First-principles data

r2SCAN+D3(BJ) gives Zr<sub>3</sub>SSe<sub>5</sub> (#156) ((0001) in-plane biaxial strain of +2%, no out-of-plane cell relaxation) (remark: without LO-TO splitting) a highest zone-center phonon frequency of 300 cm⁻¹.
MACE-MPA-0 (machine-learned potential) predicts that Hf<sub>2</sub>Pt<sub>3</sub>Al (#166) (remark: without LO-TO splitting) has a highest zone-center phonon frequency of 350 cm⁻¹.
SevenNet-0+D3(BJ) (machine-learned potential) predicts that SnAs<sub>2</sub>O<sub>6</sub>F<sub>2</sub> (#164) (remark: without LO-TO splitting) has a highest zone-center phonon frequency of 972 cm⁻¹.
PET-OMat-S (machine-learned potential) predicts that MoCo<sub>3</sub> (#221) (remark: without LO-TO splitting) has a highest zone-center phonon frequency of 236 cm⁻¹.
LDA predicts that LiScTe<sub>2</sub> (#166) (remark: without LO-TO splitting) has a highest zone-center phonon frequency of 269 cm⁻¹.
r2SCAN+D3(BJ) predicts that TaPt<sub>2</sub>SSe<sub>5</sub> (#156) (remark: without LO-TO splitting) has a highest zone-center phonon frequency of 327 cm⁻¹.
PBEsol predicts that Pt<sub>2</sub>B (#194) ((0001) in-plane biaxial strain of +2.25%, no out-of-plane cell relaxation) (remark: without LO-TO splitting) has a highest zone-center phonon frequency of 483 cm⁻¹.
HSE06+D3(BJ) predicts that AuGaSSe (#186) (remark: without LO-TO splitting) has a highest zone-center phonon frequency of 325 cm⁻¹.